At the r2SCAN+rVV10 level, a wurtzite ZnO(0001) film sandwiched between O-terminated RuO2(101) electrodes under short-circuit conditions (8 cation planes thick, rutile RuO2 strained to fit the film, abrupt single-domain model, planes counted from the interface that the polarization points away from) (remark: not checked against measurements) shows an out-of-plane polar cation-anion offset in cation plane 7 of 0.59 Å and an out-of-plane polar cation-anion offset in cation plane 8 of 0.60 Å.

At the r2SCAN+rVV10 level, the Al(111)/w-Al0.67Sc0.33N(0001)/Al(111) capacitor in short circuit (8 cation planes thick, ordered alloy with zigzag chains of the rarer cation, fcc Al strained to fit the film, abrupt single-domain model, with 1 N added for each outermost cation at its top interface, polarized toward the top interface, planes counted from the interface that the polarization points away from) (remark: not checked against measurements; an electrode reconstructed) shows an out-of-plane polar cation-anion offset in cation plane 7 of 0.48 Å and an out-of-plane polar cation-anion offset in cation plane 8 of 0.47 Å.

At the r2SCAN+rVV10 level, wurtzite Al0.67Sc0.33N(0001) sandwiched between short-circuited Ti-terminated TiB2(0001) electrodes (8 cation planes thick, ordered alloy with zigzag chains of the rarer cation, AlB2-type TiB2 strained to fit the film, abrupt single-domain model, planes counted from the interface that the polarization points away from) (remark: not checked against measurements; the electrode is strained by up to 6.8%) shows an out-of-plane polar cation-anion offset in cation plane 7 of 0.53 Å and an out-of-plane polar cation-anion offset in cation plane 8 of 0.57 Å.

According to r2SCAN+rVV10, a wurtzite Al0.67Sc0.33N(0001) film sandwiched between N-terminated TaN(111) electrodes under short-circuit conditions (TaN in the rock-salt structure constrained to the film's in-plane cell, ordered alloy 8 cationic layers thick with minority cations along zigzag chains, one domain, sharp interfaces, polarization directed away from the electrode next to the first layer) (remark: not checked against measurements; the electrode is strained by up to 5.4%; an electrode reconstructed) has an out-of-plane polar cation-anion offset in cation plane 7 of 0.49 Å and an out-of-plane polar cation-anion offset in cation plane 8 of 0.51 Å.

According to r2SCAN+rVV10, a polar tetragonal (P4mm) BaTiO3(001) slab between the (001) faces of two short-circuited iridium electrodes (17 cation planes thick, ending in TiO2, fcc Ir strained to fit the film, abrupt single-domain model, planes counted from the interface that the polarization points away from) (remark: not checked against measurements) has an out-of-plane polar cation-anion offset in cation plane 7 of 0.09 Å, an out-of-plane polar cation-anion offset in cation plane 8 of 0.07 Å, an out-of-plane polar cation-anion offset in cation plane 9 of 0.09 Å, an out-of-plane polar cation-anion offset in cation plane 10 of 0.07 Å, an out-of-plane polar cation-anion offset in cation plane 11 of 0.09 Å and an out-of-plane polar cation-anion offset in cation plane 12 of 0.07 Å.

According to r2SCAN+rVV10, a wurtzite Al0.67Sc0.33N(0001) film sandwiched between Co-terminated CoAl(001) electrodes under short-circuit conditions (8 cation planes thick, ordered alloy with zigzag chains of the rarer cation, CsCl-type CoAl strained to fit the film, abrupt single-domain model, planes counted from the interface that the polarization points away from) (remark: not checked against measurements) has an out-of-plane polar cation-anion offset in cation plane 7 of 0.45 Å and an out-of-plane polar cation-anion offset in cation plane 8 of 0.43 Å.

At the r2SCAN+rVV10 level, a shorted BaTiO3 FeCAP (P4mm phase, (001) orientation) with SrO-terminated SrRuO3(001) on both sides (9 cation planes thick, ending in TiO2, cubic perovskite SrRuO3 strained to fit the film, abrupt single-domain model, polarity named as it started, planes counted from the interface that the polarization points away from) (remark: not checked against measurements; the film lost most of its polarization as it relaxed) shows an out-of-plane polar cation-anion offset in cation plane 7 of 0.01 Å, an out-of-plane polar cation-anion offset in cation plane 8 of 0.01 Å and an out-of-plane polar cation-anion offset in cation plane 9 of -0.02 Å.

At the r2SCAN+rVV10 level, a polar tetragonal (P4mm) BaTiO3(001) slab between the (001) faces of two short-circuited platinum electrodes (16 cation planes thick, ending in TiO2 below and BaO above, fcc Pt strained to fit the film, abrupt single-domain model, polarized toward the top interface, reached by spontaneous reversal from the opposite polarity, planes counted from the interface that the polarization points away from) (remark: not checked against measurements) shows an out-of-plane polar cation-anion offset in cation plane 7 of 0.16 Å, an out-of-plane polar cation-anion offset in cation plane 8 of 0.15 Å, an out-of-plane polar cation-anion offset in cation plane 9 of 0.16 Å, an out-of-plane polar cation-anion offset in cation plane 10 of 0.15 Å, an out-of-plane polar cation-anion offset in cation plane 11 of 0.16 Å and an out-of-plane polar cation-anion offset in cation plane 12 of 0.15 Å.

At the r2SCAN+rVV10 level, a shorted BaTiO3 FeCAP (P4mm phase, (001) orientation) with SrO-terminated SrIrO3(001) on both sides (17 cation planes thick, ending in TiO2, cubic perovskite SrIrO3 strained to fit the film, abrupt single-domain model, planes counted from the interface that the polarization points away from) (remark: not checked against measurements) shows an out-of-plane polar cation-anion offset in cation plane 7 of 0.10 Å, an out-of-plane polar cation-anion offset in cation plane 8 of 0.08 Å, an out-of-plane polar cation-anion offset in cation plane 9 of 0.10 Å, an out-of-plane polar cation-anion offset in cation plane 10 of 0.08 Å, an out-of-plane polar cation-anion offset in cation plane 11 of 0.10 Å and an out-of-plane polar cation-anion offset in cation plane 12 of 0.08 Å.

At the r2SCAN+rVV10 level, a polar tetragonal (P4mm) PbTiO3(001) slab between the (001) faces of two short-circuited platinum electrodes (17 cation planes thick, ending in PbO, fcc Pt strained to fit the film, abrupt single-domain model, with La in place of all the outermost cations at its top interface, polarized away from the top interface, planes counted from the interface that the polarization points away from) (remark: not checked against measurements) shows an out-of-plane polar cation-anion offset in cation plane 7 of 0.41 Å, an out-of-plane polar cation-anion offset in cation plane 8 of 0.31 Å, an out-of-plane polar cation-anion offset in cation plane 9 of 0.41 Å, an out-of-plane polar cation-anion offset in cation plane 10 of 0.31 Å, an out-of-plane polar cation-anion offset in cation plane 11 of 0.41 Å and an out-of-plane polar cation-anion offset in cation plane 12 of 0.31 Å.

According to r2SCAN+rVV10, a shorted MIM structure with TiC(001) plates and a (001)-oriented P4mm BaTiO3 insulator (16 cation planes thick, ending in TiO2 below and BaO above, rock-salt TiC strained to fit the film, abrupt single-domain model, polarized away from the top interface, planes counted from the interface that the polarization points away from) (remark: not checked against measurements; the electrode is strained by up to 8.2%) has an out-of-plane polar cation-anion offset in cation plane 7 of 0.13 Å, an out-of-plane polar cation-anion offset in cation plane 8 of 0.14 Å, an out-of-plane polar cation-anion offset in cation plane 9 of 0.12 Å, an out-of-plane polar cation-anion offset in cation plane 10 of 0.14 Å, an out-of-plane polar cation-anion offset in cation plane 11 of 0.12 Å and an out-of-plane polar cation-anion offset in cation plane 12 of 0.13 Å.

According to r2SCAN+rVV10, a shorted PbZr0.5Ti0.5O3 FeCAP (P4mm phase, (001) orientation) with SrO-terminated SrMoO3(001) on both sides (17 cation planes thick, ending in (Zr,Ti)O2, ordered alloy, cubic perovskite SrMoO3 strained to fit the film, abrupt single-domain model, planes counted from the interface that the polarization points away from) (remark: not checked against measurements) has an out-of-plane polar cation-anion offset in cation plane 7 of 0.29 Å, an out-of-plane polar cation-anion offset in cation plane 8 of 0.38 Å, an out-of-plane polar cation-anion offset in cation plane 9 of 0.29 Å, an out-of-plane polar cation-anion offset in cation plane 10 of 0.38 Å, an out-of-plane polar cation-anion offset in cation plane 11 of 0.29 Å and an out-of-plane polar cation-anion offset in cation plane 12 of 0.39 Å.

At the r2SCAN+rVV10 level, a polar tetragonal (P4mm) BaTiO3(001) slab between the (001) faces of two short-circuited chromium electrodes (16 cation planes thick, ending in TiO2 below and BaO above, bcc Cr strained to fit the film, single domain, polarized away from the top interface, reached by spontaneous reversal from the opposite polarity, planes counted from the interface that the polarization points away from) (remark: not checked against measurements) shows an out-of-plane polar cation-anion offset in cation plane 7 of 0.14 Å, an out-of-plane polar cation-anion offset in cation plane 8 of 0.15 Å, an out-of-plane polar cation-anion offset in cation plane 9 of 0.13 Å, an out-of-plane polar cation-anion offset in cation plane 10 of 0.14 Å, an out-of-plane polar cation-anion offset in cation plane 11 of 0.12 Å and an out-of-plane polar cation-anion offset in cation plane 12 of 0.13 Å.